First-principles data

At the GGA-PBEsol level, rhombohedral lithium hexafluoroferrate(III) [R3, No. 146] shows a frontier d-band width W of 1.55 eV, a t_max (frontier d bands) of 0.032 eV and a spread in frontier d-orbital energies εd of 1.40 eV.